Calculations on Al$_2$LaO$_6$Sc in I$\bar{4}$2m with GGA-PBEsol (remark: without LO-TO splitting) yield a top optical phonon of 763 cm⁻¹.
With TPSS, we obtain for HfO$_4$Ti in R$\bar{3}$m a hole mass (harmonic mean over directions) of 0.639 m_e.
Calculations on CoCu$_2$Pt$_3$ in P3m1 (biaxial ε$_∥$ = -1.5%, (11$\bar{2}$0) plane) with GGA-PBEsol yield a computed band gap of 0.00 eV.
Calculations on FeNiPdPt in Pmmm (biaxial ε$_∥$ = +2%, (001) plane) with GGA-PBE yield a density of states within about 0.2 eV of the Fermi level of 0.891 states/eV per atom, a mean Fermi velocity of 2.870 10⁵ m/s, a spin polarisation near the Fermi level of -58.33 %, a largest spin moment on one atom of 3.203 μB, an energy relative to the unstrained cell of 7.755 meV/atom and a mean in-plane stress, positive in tension of 4.381 GPa.
Calculations on Mo$_2$S$_3$Te in P3m1 (uniaxial strain ∥ [0001]: +0.75%) with B3LYP yield a computed smallest direct gap of 1.768 eV.
Calculations on Mg$_2$O$_6$SiZr in R3 with SevenNet-0 (machine-learned potential) yield an energy of formation of -2.85 eV per atom.
Calculations on NbTaSi2 in Pmm2 with GGA-PBEsol yield a computed band gap of 0.00 eV.
With PBE+D3(BJ), we obtain for Rb$_2$S$_3$ in Cmc2$_1$ a mean electron mass of 0.61 electron masses.